Within r²SCAN, Zr on Y's site next to a vacancy of O in cubic Y2O3 (Ia-3) (charge +1, on the Y site with 6 O at 2.25 to 2.33 Å) is found to have a mean QTAIM charge q(O) of 2 atoms 2.2 Å from the centre of the defect of -1.46 e, a Bader charge on a single O atom at 2.5 Å from the defect centre of -1.45 e, a Bader charge on a single O atom at 2.7 Å from the defect centre of -1.44 e, a mean QTAIM charge q(Y) of 2 atoms 2.8 Å from the centre of the defect of 2.09 e, a Bader charge on a single O atom at 3.1 Å from the defect centre of -1.43 e and a Bader charge on a single Y atom at 3.1 Å from the defect centre of 2.05 e. Mg_Si–C_Si in quartz (silica) (P3221) (most stable geometry for each charge state) was studied in HSE06 (remark: not checked against measurements), where its lowest principal value of the elastic dipole tensor for q = -2, E_F = E_VBM (positive = expansive) equals -6.0 eV, its intermediate principal double-force moment of the defect (elastic dipole, positive = expansive), charge -2, Fermi level at the top of the valence band equals -3.4 eV and its elastic dipole tensor, max. principal value (q = -2, E_F at VBM, > 0 for expansion) equals 4.1 eV. (CH3)2NNH2 on Ru(0001) precovered with 1.3 ethylbenzene molecules per nm² (1.59 nm² cell, PhEt: ethylbenzene) was studied in rev-vdW-DF2 (remark: this method missed its lab check on clean surfaces; the clean surface's cell may differ in width), where its change in adsorption energy relative to the clean surface (positive = weaker binding) equals 0.38 eV. The reaction Ge-H* + TiCl4 → Ge-TiCl3* + HCl (ligand exchange on a hydrogen-ended surface) on H-terminated Ge(111) with one H per top-layer Ge atom (1.25 nm² simulation cell) was studied in r2SCAN+rVV10, where its r(Ti-Ge), bond formed, in the product geometry equals 2.57 Å. Within ωB97X-D3(BJ), the reactant complex of the gas-phase protolysis BCl2OH + H2O → BCl(OH)2 + HCl (singlet) is found to have a separation of the hydrogen and chlorine atoms between which the reaction forms a bond of 2.76 Å and a Mayer bond order of the H–Cl bond formed in the reaction of 0.03. the reaction Ni(iPr-amd)* + H* → Ni* + HiPr-amd* on Al-terminated Ni2Al3(10-11) (HiPr-amd: N,N'-diisopropylacetamidine, iPr-amd: N,N'-diisopropylacetamidinate) was studied in rev-vdW-DF2, where its Ni–N distance in the transition state, breaking bond equals 3.11 Å, its N-H bond length in the transition state (forming bond) equals 1.33 Å, its magnitude of the imaginary frequency at the transition state in the rigid-slab approximation equals 1330 cm-1, its total net Bader charge of the adsorbed species in the TS geometry equals -2.82 e and its ΔE_ZPE‡ for the forward reaction equals -0.04 eV. Within ωB97M-V/SMD//B3LYP-D4, the intermediate in the aqueous cleavage of the Si-Br bond of Si(SiH3)3-Br (a cluster model of silicon after a halogen's etch) by H3PO4 (3 further explicit waters, etchant at 1 mol/L, associative path; at this point: adduct) is found to have a bond order (Wiberg) of the Si–Br linkage to the departing fragment of 0.26. Within harmonic transition-state theory on optB88-vdW//rev-vdW-DF2, the reaction chd* → cyclo[CH2CHCHCHCHCH]* + H* on Mo(110) precovered with 1.7 PhEt per nm² (1.75 nm² cell, PhEt: ethylbenzene, chd: 1,3-cyclohexadiene) (remark: the same calculation in rev-vdW-DF2 missed its lab check on clean surfaces' barriers; the layer rearranges into a higher form than its reference, and a lower one may exist; the search may have missed a lower arrangement of the layer; any barrier to entering the layer is left out; may be too fast, as any rise to the separated fragments isn't counted) is found to have a log₁₀ of the reaction probability per gas-surface collision at 300 °C, without blocking by the layer of 0.0. Within DD-r2SCAN, a Ga_P center in GaP (gallium phosphide) (most stable geometry for each charge state) (remark: not checked against measurements) is found to have a triply degenerate eigenvalue of the elastic dipole tensor (q = -2, E_F = E_v, > 0 for dilatation of the crystal) of 4.9 eV. One impact of a neutral 25 eV Ar atom on initially bare monoclinic HfO2(-111), after adding 10.7 HF per nm² (normal incidence, impact line 1.26 Å from a H atom 0.3 Å below the top and 1.79 Å from a F atom 0.2 Å below the top, slab at 0 K) was studied in r2SCAN molecular dynamics (remark: the total energy wasn't well conserved; one trajectory, not a mean), where its maximum O recoil energy in the slab equals 1.63 eV, its maximum Hf recoil energy in the slab equals 3.42 eV, its maximum F recoil energy in the slab equals 5.28 eV and its maximum H recoil energy in the slab equals 1.54 eV. CH on Si-terminated tetragonal WSi2(112) with 4.8 preadsorbed Cl atoms per nm² (periodic surface cell of 1.24 square nanometres) was studied in rev-vdW-DF2 (remark: this method missed its lab check on clean surfaces), where its E_f (vs. CH4(g), H2(g)) equals 0.83 eV. Within r2SCAN+rVV10, Pt_4 cluster adsorbed on Rh(111) (no reaction with the surface) (remark: this method missed its lab check; a larger cell may hold a lower, longer shape; the program warned about an electronic state; the slab's magnetism may be an artefact) is found to have a total energy difference, heaped or upright configuration minus flat-lying configuration of 1.09 eV. Within RPBE on r2SCAN geometries, an Ir_Hf center in hexagonal Hf (hafnium) (P63/mmc) (remark: not checked against measurements) is found to have a dissolution energy of Ir, referenced to bulk Ir of -0.69 eV. Within RPBE//r2SCAN+rVV10, the ligand transfer F* + BCl3 → Cl* + BFCl2, which hands Cl to a top Ga atom (originally bonded to 5 F; already with 1 Cl in place of as many F) on GaF3(01-12) at its fivefold site (2.01 nm² cell) (remark: not checked against measurements; other bonds change too) is found to have an energy change from the separated reactants to the products as adsorbed, desorption not included of 0.05 eV. An Ag_i center in 4H-silicon carbide (4H polytype, charge 0, spin 1/2, about Cs symmetry, nucleus: C with 4 Si at 1.79 to 1.91 Å, 1.79 Å from the atom with the most spin) was studied in r2SCAN on HSE06 geometries (remark: this charge is never the stable one; in a test radical the isotropic part was over 25% off the all-electron value), where its A_iso(¹³C) equals 37.8 MHz and its b(¹³C) (where A∥ = a + 2b) equals 3.69 MHz. Within r2SCAN on HSE06 geometries, Si on As's site next to a vacancy of As in zinc-blende GaAs (F-43m) (charge +1, spin 1/2, about Cs symmetry) (remark: this charge is never the stable one) is found to have a combined contribution of all arsenic atoms to the net spin magnetisation of 0.25 electrons, a combined contribution of all gallium atoms to the net spin magnetisation of 0.74 electrons and a combined contribution of all silicon atoms to the net spin magnetisation of 0.00 electrons. a Si dangling bond (backed by three O) near the interface of SiO2 on Si(001) (model 2) (2.6 Å into the amorphous SiO2 from interface 1, total charge 0, reaction: Si• + HF → Si-F + H) was studied in HISS (remark: one path at one site in one model; may include a change elsewhere in the stack; not checked against measurements), where its E(separated products) − E(separated reactants) equals -1.18 eV. An O atom (neighbours Ga at 1.93 Å (which has 4 O), Ga at 1.93 Å (4 O), Zn at 1.99 Å (4 O), Zn at 2.16 Å (4 O); 1.76 Å from the defect) at an O vacancy (charge +2; the missing O was bonded to 1 In, 1 Ga and 2 Zn; nearest metals Ga at 2.0 Å, Zn at 2.1 Å, Zn at 2.5 Å, In at 2.7 Å and Ga at 3.5 Å) in amorphous In-Ga-Zn-O (In:Ga:Zn = 1:3:2) (1 eV broadening, energies calibrated against the measured ZnO peak) was studied in LAK with a full core hole on r2SCAN geometries (remark: such values missed their lab check; a learned potential made the glass; includes a lasting rearrangement of the glass), where its O K-edge XANES onset energy at σ = 0.25 Mb equals 532.73 eV, its normalized first moment of the O K-edge XAS spectrum over 528–548 eV equals 538.63 eV, its location of the 1st of 3 maxima in the O K-edge absorption cross-section equals 535.2 eV, its O K-edge NEXAFS peak energy (2nd peak out of 3) equals 538.0 eV and its energy of the 3rd of 3 peaks in the O K-edge XAS spectrum equals 545.1 eV. Ge on Ga's site next to Li on Ga's site in wurtzite GaN (P63mc) (charge +1, spin 1, about C1 symmetry, nucleus: N with 3 Ga at 1.94 to 1.95 Å and 1 Li at 2.33 Å, with the most spin) was studied in r2SCAN on HSE06 geometries (remark: in a test radical the isotropic part was over 25% off the all-electron value), where its isotropic ¹⁴N hfcc equals 22.9 MHz and its dipolar hyperfine coupling T of ¹⁴N (A∥ = A_iso + 2T) equals 15.6 MHz. Li in an interstitial site at the intrinsic (111) stacking fault in cubic InP (indium phosphide) (F-43m) (q = +1, with respect to the lowest-energy bulk site on the polar fault's low-energy side) was studied in HSE06 on r2SCAN geometries (VASP) (remark: not checked against measurements; uncertain by about 0.005 eV from the potential step across the fault), where its relative energy of the site coordinated by 3 P, 2.1 Å from the fault centre towards the cation-terminated face equals 0.199 eV and its relative energy of the site coordinated by 4 P, 5.6 Å from the fault centre towards the cation-terminated face equals -0.003 eV. Within HSE06, Mg_Al–Hf_Al in alpha-aluminum oxide (charge -1, spin 1/2, about C3 symmetry, nucleus: Hf with 6 O at 2.05 to 2.14 Å, part of the defect and with the most spin) (remark: hardly checked against measurements for such a metal; the orbital term is left out, and may be large; the isotropic part lacks core polarization) is found to have a smallest-magnitude principal value of the ¹⁷⁷Hf hyperfine tensor of 38.3 MHz, a principal component of A(¹⁷⁷Hf) with the second-largest magnitude of 38.3 MHz and a hafnium-177 hyperfine interaction tensor eigenvalue farthest from zero of 88.7 MHz. the reaction ZrI4* + AlI2* → AlI3* + ZrI3* on Al-terminated D023-ZrAl3(110) was studied in RPBE//rev-vdW-DF2 (remark: this method puts whole depositions too far uphill), where its ΔE_rxn (species adsorbed separately) equals 0.25 eV. Within HSE06 on r2SCAN geometries, a Ga atom (bonded to 4 O; to 5 O without the defect; 2.04 Å from the defect) at an O vacancy (charge +2; the missing O was bonded to 3 Ga; nearest metals Ga at 2.0 Å, Ga at 2.0 Å, Ga at 2.3 Å, Ga at 2.8 Å and Ga at 3.0 Å) in a-In-Ga-O (cation ratio In:Ga = 1:5) (remark: such values missed their lab check; a learned potential made the glass) is found to have a ⁷¹Ga QCC (C_Q) of 17.4 MHz. [Ti(H2PO4)(OH)(H2O)4]+ in water (octahedral, doublet, ligand bound by 1 phosphoryl O, protonated at phosphoryl O ×2; ligand, in any protonation state: phosphate) was studied in ωB97M-V/SMD//B3LYP-D4 with 12 explicit outer waters, where its sum of IAO charges on the outer-shell water molecules equals 0.54 e.